When Sr-doped polar orthorhombic Hf0.5Zr0.5O2 (Pca2₁) with Sr on 6.25% of cation sites and charge-compensating vacancies on 3.12% of O sites (clamped to the polar phase's (111) plane at +2% biaxial strain, in its own lowest orientation, one quasi-random Hf15Zr15Sr2O62 cell) is calculated with PBEsol (remark: not checked against measurements; the best-oriented polar phase is strongly distorted), the calculated band-gap energy (counting any defect levels) is 3.8 eV.